We ran DFT (r2SCAN) on Rb2VO2F3 (space group No. 62) and found that its electric field gradient Vzz at V is -5.35 ×10²¹ V/m², its asymmetry parameter η of the V EFG tensor is 0.11, its V NQCC (absolute value) is 6.73 MHz, its highest nuclear quadrupole resonance frequency of vanadium is 1.44 MHz, its electric field gradient Vzz at O is 3.89 ×10²¹ V/m² and its asymmetry parameter η of the O EFG tensor is 0.94.
When the Sc-Rh-Ga-Sn compound Sc2Rh4GaSn (space group No. 166) is calculated with DFT (r2SCAN), the λ at the reflectance dip is 510 nm and the reflectance at the dip minimum is 39 %.
We ran DFT (r2SCAN) on the Ni-Cu-Zn compound Ni2CuZn (space group No. 123) and found that its electronic density of states at the Fermi level N(EF) is 0.59 per eV per atom.
When C10H8Cl3N3OS (space group No. 2) is calculated with hybrid DFT (HSE06), the calculated Eg (direct) is 2.24 eV and the calculated fundamental gap including spin–orbit effects is 2.24 eV.
We ran DFT (r2SCAN) on the Sr-Ag-Al compound SrAg2Al10 (space group No. 69) and found that its reflectance at a wavelength of 450 nm is 78 %, its reflectance at a wavelength of 550 nm is 78 %, its reflectance at a wavelength of 633 nm is 78 % and its reflectance at a wavelength of 650 nm is 78 %.
We ran DFT (r2SCAN) on the magnesium tin oxide Mg2Sn3O8 (space group No. 12) and found that its average volume per atom is 12.4 Å^3/atom.
We ran r2SCAN shifted to the HSE06 gap on RbK(BH4)2 (space group No. 166) and found that its n(E ⊥ c) at 589 nm is 1.53 and its refractive index for 589 nm light polarised parallel to the c-axis is 1.52.
When the lithium strontium silicide Li2Sr3Si2 (space group No. 57) is calculated with r2SCAN shifted to the HSE06 gap, the long-wavelength refractive index is 3.66, the electronic part of the relative permittivity (εel) is 13.4, the index of refraction at 589 nm is 4.40, the birefringence in the long-wavelength limit is 0.194, the birefringence at 589 nm is 1.462 and the lowest photon energy with direct absorption coefficient α_dir ≥ 1 μm⁻¹ is 1.18 eV.
When Pt(NH3)4Cl2·4NH3 (space group No. 14) is calculated with r2SCAN+rVV10, the electron effective mass mn* (density of states) is 0.54 mₑ, the NC (300 K) is 1e+19 cm⁻³, the energy separation to the next conduction band is 0.27 eV, the DOS effective mass m*_DOS (holes) is 21 mₑ, the valence-band effective DOS at 300 K is 2.5e+21 cm⁻³ and the valence-band separation Ev1 − Ev2 is 0.00 eV.
We ran r2SCAN+rVV10 on Ge4Se9 (space group No. 29) and found that its elastic tensor component C44 is 5.3 GPa, its elastic tensor component C55 is 5.1 GPa and its elastic tensor component C66 is 15.3 GPa.
When LiBa3SbO6 (space group No. 167) is calculated with DFT (r2SCAN), the 5p-projected electron count per Ba site in the occupied bands is 5.9, the barium 5p band centre (filled states only, valence band top at zero) is -10.58 eV, the 5s-projected electron count per Sb site in the occupied bands is 0.7, the antimony 5s band centre (filled states only, valence band top at zero) is -6.75 eV, the 5p-projected electron count per Sb site in the occupied bands is 1.1 and the antimony 5p band centre (filled states only, valence band top at zero) is -3.53 eV.
We ran DFT (r2SCAN) on CrPd4PtP (space group P4/mmm) and found that its unscreened plasma frequency is 4.10 eV, its root mean square (RMS) electron velocity on the Fermi surface is 4.96 ×10⁵ m/s, its λ × ρ0 is 16.1 ×10⁻¹⁶ Ω m², its ωp,min is 3.87 eV, its maximum plasma frequency is 4.21 eV and its best-axis ρλ is 15.0 ×10⁻¹⁶ Ω m².
When the radium uranium oxide Ra3U4O12 (space group No. 12) is calculated with r2SCAN+U, the net spin moment is 0.00 μB per atom.
When the Ba-Pt-Ga compound Ba2PtGa3 (space group No. 25) is calculated with DFT (r2SCAN), the ΔEf is -0.68 eV/atom.
We ran DFT (r2SCAN) on the yttrium scandium phosphide YSc3P4 (space group No. 65) and found that its ΔEf is -1.71 eV/atom.
We ran DFT (r2SCAN) on the La-Pt-Sn compound LaPt4Sn12 (space group No. 204) and found that its Re(ε) at 633 nm is 3.7 and its dielectric loss factor ε″ at 633 nm wavelength is 24.
When the scandium ruthenium rhodium antimonide ScRuRhSb (space group No. 216) is calculated with DFT (r2SCAN), the saturation magnetisation μ_0M_s is 0.18 T and the spin polarization at the Fermi level is 97 %.
We ran DFT (r2SCAN) on the magnesium palladium silicide Mg2PdSi (space group No. 160) and found that its 4d-projected electron count per Pd site in the occupied bands is 9.5, its occupied Pd 4d band centre relative to EF is -4.00 eV, its 3p-projected electron count per Si site in the occupied bands is 3.8 and its occupied Si 3p band centre relative to EF is -3.30 eV.
We ran DFT (r2SCAN) on BaPt3GeP (space group Cmcm) and found that its unscreened plasma frequency is 3.21 eV, its root mean square (RMS) electron velocity on the Fermi surface is 4.89 ×10⁵ m/s, its λ × ρ0 is 25.4 ×10⁻¹⁶ Ω m², its ωp,min is 2.47 eV, its maximum plasma frequency is 3.59 eV and its best-axis ρλ is 21.9 ×10⁻¹⁶ Ω m².
We ran DFT (r2SCAN) on the zirconium boride ZrB (space group No. 166) and found that its ΔEf is -0.76 eV/atom.
When the Mg-Hf-Nb compound MgHf2Nb (space group No. 123) is calculated with DFT (r2SCAN), the unscreened plasma frequency is 4.41 eV, the root mean square (RMS) electron velocity on the Fermi surface is 3.80 ×10⁵ m/s, the λ × ρ0 is 10.3 ×10⁻¹⁶ Ω m², the ωp,min is 3.80 eV, the maximum plasma frequency is 4.69 eV and the best-axis ρλ is 9.06 ×10⁻¹⁶ Ω m².
We ran DFT (r2SCAN) on La4Au2N (space group Cmce) and found that its average QTAIM charge of La is 1.43 e, its average QTAIM charge of Au is -1.94 e and its average QTAIM charge of N is -1.82 e.
When the Sr-Ca-Pd-Sn compound SrCaPd2Sn4 (space group No. 38) is calculated with DFT (r2SCAN), the ΔEf is -0.69 eV/atom.
When CaF2-type NiSi2 is calculated with DFT (r2SCAN), the λ at the reflectance dip is 730 nm and the reflectance at the dip minimum is 33 %.